{"formula": "ordered InP0.4Sb0.6", "sg": "Immm", "case": "+2.25% shear strain between [100] and [001]", "xc": "DFT-PBEsol", "density of states N(E) averaged over approximately EF ± 0.2 eV [states/eV per atom]": 0.512, "total energy per atom referenced to zero strain [meV per atom]": 1.423, "τ [GPa]": 0.800}